Calculated properties

Formula & Symmetry & System & experiment & Theory & Ionization potential (IP) [eV] \\
\hline
orthorhombic CdSe & Pmmn, no. 59 & (100) surface plane, thickness t = 8.6 Å & CdSe (P63mc): ionisation energy = 6.65 eV & DFT (PBEsol) & 5.81 \\
CdZnSeTe & Cc & (010) surface, 17.2 Å film & - & optB88-vdW & 5.58 \\
monoclinic SrTeO4 & C2/c, no. 15 & (001) surface plane, thickness t = 8.2 Å & - & DFT (PBEsol) & 5.68 \\
orthorhombic In3NP2 & Cmc2_1, no. 36 & (110) surface plane, thickness t = 3.8 Å & - & DFT (PBEsol) & 5.52 \\
orthorhombic Cd2Zn3S4Se & Imm2, no. 44 & (100) surface plane, thickness t = 5.9 Å & - & r2SCAN meta-GGA & 5.96 \\
cubic Rb2LiAlH6 & Fm-3m, no. 225 & (110) surface plane, thickness t = 8.4 Å & - & HISS & 5.28 \\
monoclinic LaBiO4 & C2/c, no. 15 & (001) surface plane, thickness t = 4.1 Å & - & r2SCAN meta-GGA & 6.09 \\
rhombohedral BaPbF6 & R-3, no. 148 & (11-20) surface plane, thickness t = 7.4 Å & - & HSE06 hybrid DFT & 10.98 \\
rhombohedral LaAuO & R-3m, no. 166 & (11-20) surface plane, thickness t = 8.1 Å & - & r2SCAN meta-GGA & 3.79 \\
HfO2 & Pmn21 & (100) surface, 8.5 Å film & - & DFT (PBEsol) & 5.23 \\
trigonal Ga2Al2P3As & P3m1, no. 156 & (11-20) surface plane, thickness t = 7.8 Å & - & r²SCAN+D4 & 5.84 \\
Gd2S3-type Y2O3 & - & (001) surface plane, thickness t = 19.2 Å & - & HSE06 hybrid DFT & 4.90 \\
trigonal MgAcReO6 & P312, no. 149 & (11-20) surface plane, thickness t = 10.5 Å & - & HSE06 hybrid DFT & 7.20 \\
LiSrP & P63/mmc & (11-20) surface, 10.9 Å film & - & HSE06 hybrid DFT & 3.74 \\
monoclinic Li4SeO5 & C2/c, no. 15 & (001) surface plane, thickness t = 3.9 Å & - & HSE12s & 6.87 \\
tetragonal RbCl2F & P4/mmm, no. 123 & (110) surface plane, thickness t = 8.4 Å & - & DFT (PBEsol) & 6.11 \\